Calculated properties

SbBiSeTe2 in R3m, sheet, 2 layers; PBE+D3(BJ) (remark: doubtful); IP 4.9 eV
(0 0 1) rock-salt MgS surface, t_film = 10.4 Å; r2SCAN meta-GGA; IP 5.9 eV
(10-10) ordered ZnS0.5Se0.5 surface in P6_3mc, t_film = 6.8 Å; GGA-PBE; IP 5.6 eV
(1 0 0) alpha-cristobalite SiO2 surface in P4_12_12, t_film = 7.6 Å; GGA-PBE; IP 8.0 eV [lab value: SiO2 (amorphous): ionisation energy = 9.4 eV]
2H-SnS2 in P-3m1, two-dimensional (2D) nanosheet, 2-layer; HSEsol; IP 7.3 eV [lab value: SnS2 (P-3m1): ionisation energy = 6.44 eV (single crystal, 300 K, slight surface contamination, possible band bending, XPS)]
(11-20) ordered Sn0.25Si0.75 surface in R3m, H-terminated 8.1 Å slab; HSE06@PBE; IP 5.0 eV
MoS2, V_Mo[0] in a sheet, 36 atoms per supercell; HSE06@PBE; IP 6.2 eV
(11-20) Al2CS surface in R3m, t_film = 13.8 Å; r2SCAN meta-GGA; IP 4.8 eV
(11-20) ordered Rb0.5K0.5Cl surface in R-3m, t_film = 4.5 Å; GGA-PBE; IP 5.7 eV
(11-20) GaAl2PAs2 surface in P3m1, t_film = 4.0 Å; GGA-PBEsol; IP 5.6 eV
hexagonal-diamond Ge in P63/mmc, (10-10) surface, 10.4 Å film, hydrogen-capped; GGA-PBEsol; IP 4.3 eV
(11-20) CuPt-ordered GaP0.5As0.5 surface in R3m, t_film = 8.0 Å; HSE06@PBE; IP 5.5 eV
(11-20) ordered Cd0.75Hg0.25Se0.25Te0.75 surface in R3m, t_film = 6.8 Å; GGA-PBEsol; IP 5.2 eV
(1 1 0) ordered Ge0.5Si0.5O2 surface in I4_1md, t_film = 4.3 Å; r2SCAN meta-GGA; IP 9.1 eV
(0 0 1) rock-salt ScN surface in Fm-3m, t_film = 9.0 Å; GGA-PBE; IP 3.5 eV
BaTe, slab model of the (110) surface, approx. thickness 10 Å, Cd instead of the outermost Ba; PBE0@PBE; IP 6.6 eV
ordered W0.5Mo0.5Te2 in Pmma, two-dimensional (2D) nanosheet, 1L; rev-vdW-DF2; IP 5.0 eV
(1 1 0) ordered Hf0.5Ti0.5O2 surface in I4_1md, t_film = 9.4 Å; GGA-PBE; IP 7.6 eV
(1 0 0) ordered Ga0.2Al0.8As surface in I-4, t_film = 9.0 Å; GGA-PBEsol; IP 4.9 eV
MgZnO2 in R3m, (11-20) surface, 4.9 Å film; HSE06@PBE; IP 6.9 eV
(10-10) 2H-AlN surface, t_film = 8.1 Å; HSE06@PBE; IP 6.5 eV [lab value: AlN (P63mc): ionisation energy = 9.5 eV (air-exposed epitaxial film, unchanged after sputter and anneal, synchrotron ARUPS)]
(0 1 0) Hg2ZnSTe2 surface in Imm2, t_film = 6.6 Å; GGA-PBEsol; IP 4.9 eV
(0 0 1) rock-salt RbF surface in Fm-3m, t_film = 11.5 Å; r2SCAN meta-GGA; IP 6.0 eV
(1 0 0) Sr2HfSnO6 surface in I4/m, t_film = 5.6 Å; RPBE; IP 4.8 eV
(11-20) TlGaPAs surface in R3m, t_film = 8.3 Å; DFT-LDA; IP 5.1 eV
wurtzite GaP in P63mc, (11-20) surface, 5.8 Å film; HSE06@PBE; IP 6.1 eV [lab value: GaP (F-43m): ionisation energy = 6 eV (approximate)]
(0 0 1) HfGeO4 surface in I4_1/a, t_film = 7.8 Å; GGA-PBE; IP 7.5 eV
(11-20) Pb2SnSe3 surface in P-3m1, t_film = 4.3 Å; GGA-PBEsol; IP 4.6 eV
(11-20) ordered Sn0.5Ge0.25Si0.25 surface in R3m, H-terminated 4.2 Å slab; GGA-PBEsol; IP 5.0 eV
Sn2BiNbO6 in R3, sheet, 2 layers; rev-vdW-DF2 (remark: doubtful); IP 5.3 eV
ordered In0.5Ga0.5Te, two-dimensional (2D) nanosheet; GGA-PBE; IP 5.4 eV
(0 1 0) ordered Mg0.25Zn0.75O surface in Cm, t_film = 4.9 Å; GGA-PBEsol; IP 5.8 eV